tetragonal Au5Zn4Al (P4/mmm), Ag_Zn center (next to 1 Al, 8 Au and 5 Zn), 1-in-16 replacement | LDA (remark: doubtful: it includes the strain energy of another functional's geometry) | substitution energy 0.3 eV